wurtzite AlN with 16.7% B on the cation sublattice ((0001) epitaxial film, biaxial strain of -2%, alloy modelled by one Al40B8N48 SQS, spatially uniform P reversal passing through hexagonal BN-like layers) was studied in DFT (LDA) (remark: the same calculation in r2SCAN+rVV10 missed its lab check; real films switch at far lower fields), where its forward intrinsic coercive field (maximum-slope estimate from the switching path) equals 46.2 MV/cm and its intrinsic coercive field from the maximum slope of the switching path, backward equals 46.1 MV/cm.
Within TASK on r2SCAN geometries, silicon-doped InP (F-43m) with a dopant concentration of 7.3×10²⁰ atoms/cm³ (3.7% of the indium replaced) (ordered doping with neutral centers, lattice parameters constrained to undoped r2SCAN+rVV10 values, excluding spin-orbit coupling) (remark: the same calculation in HSE06 missed its lab check) is found to have a ΔEBM (pristine host, rigid-band model, equal electron density) of 0.842 eV, an optical effective mass m*_opt from rigidly filling the undoped host's conduction band with as many electrons of 0.289 m_0 and an unscreened plasma energy Ep for an equal density of conduction electrons in the frozen band structure of the undoped crystal of 1.86 eV.